Formula & Functional & Energy from the start [eV] \\
\hline
Si: the Si(001) surface with 2 F and 2 O added, structure 052af5 & r²SCAN & -2.14 \\